* amorphous InGaZnO4 of low density (5.24 g/cm³), Zn atom (bonded to 4 O; to 5 O without the defect; 2.61 Å from the defect) at an O vacancy holding one H (charge -1; as H on metal; the missing O was bonded to 2 Ga and 1 Zn; nearest metals Ga at 2.0 Å, Ga at 2.2 Å, In at 2.6 Å, Zn at 2.6 Å and Ga at 3.3 Å): HSE06 on r²SCAN geometries (remark: such values missed their lab check; a learned potential made the glass; it may ionize in a larger cell; metals trap two of the electrons, and in HSE06 such forms are almost never as stable as charge +1) ⁶⁷Zn C_Q 19.7 MHz
* amorphous indium gallium zinc oxide with an atomic ratio of In:Ga:Zn = 5:1:3, Zn atom (bonded to 4 O; 3.84 Å from the defect) at interstitial H (charge +1; as a hydroxyl; nearest metals Zn at 2.3 Å, In at 2.6 Å, In at 2.7 Å, In at 2.8 Å and In at 2.9 Å): HSE06 on r²SCAN geometries (remark: such values missed their lab check; a learned potential made the glass; the sign means little, as η is near 1) ⁶⁷Zn C_Q -23.7 MHz
* amorphous In-Ga-Zn oxide (In:Ga:Zn = 1:1:4), Zn atom (bonded to 4 O at 1.93 to 2.00 Å), defect-free, quenched sample 2: r²SCAN (remark: such values missed their lab check; a learned potential made the glass) ⁶⁷Zn C_Q -6.8 MHz, electric-field-gradient (EFG) asymmetry η 0.88
* a-GaZnO (Ga:Zn = 1:5), Zn atom (bonded to 4 O; 3.66 Å from the defect) at an O vacancy (charge 0; the missing O was bonded to 1 Ga and 3 Zn; nearest metals Zn at 1.3 Å, Zn at 1.6 Å, Zn at 1.8 Å, Ga at 2.3 Å and Zn at 3.3 Å): r²SCAN (remark: such values missed their lab check; a learned potential made the glass) ⁶⁷Zn C_Q 21.2 MHz, electric-field-gradient (EFG) asymmetry η 0.41
* a-InZnO (In:Zn = 1:3), Zn atom (bonded to 3 O; to 4 O without the defect; 2.44 Å from the defect) at an O vacancy (charge 0; the missing O was bonded to 1 In and 3 Zn; nearest metals Zn at 1.7 Å, Zn at 1.8 Å, In at 2.0 Å, Zn at 2.4 Å and In at 3.3 Å): r²SCAN (remark: such values missed their lab check; a learned potential made the glass) ⁶⁷Zn C_Q 46.7 MHz, electric-field-gradient (EFG) asymmetry η 0.50
* a-GaZnO (Ga:Zn = 2:1), Zn atom (bonded to 4 O at 1.90 to 2.04 Å), melt-quench model no. 2, without defects: LAK on r²SCAN geometries (remark: such values missed their lab check; a learned potential made the glass; the sign means little, as η is near 1) ⁶⁷Zn C_Q 16.5 MHz
* amorphous indium gallium zinc oxide with an atomic ratio of In:Ga:Zn = 2:1:1, Zn atom (bonded to 4 O; 2.69 Å from the defect) at interstitial H (charge -1; as a hydroxyl; nearest metals In at 2.5 Å, Zn at 2.5 Å, In at 2.6 Å, In at 2.6 Å and Zn at 2.7 Å): r²SCAN (remark: such values missed their lab check; a learned potential made the glass; metals trap two of the electrons, and in HSE06 such forms are almost never as stable as charge +1) ⁶⁷Zn C_Q 33.5 MHz, electric-field-gradient (EFG) asymmetry η 0.24
* amorphous In-Ga-Zn oxide (In:Ga:Zn = 1:3:2), Zn atom (bonded to 4 O and 1 H; to 5 O without the defect; 2.11 Å from the defect) at an O vacancy holding two H (charge 0; as two H on metals; the missing O was bonded to 1 Ga and 3 Zn; nearest metals Ga at 1.8 Å, Zn at 2.0 Å, Zn at 2.2 Å, Zn at 2.2 Å and Ga at 3.0 Å): HSE06 on r²SCAN geometries (remark: such values missed their lab check; a learned potential made the glass) ⁶⁷Zn C_Q -34.3 MHz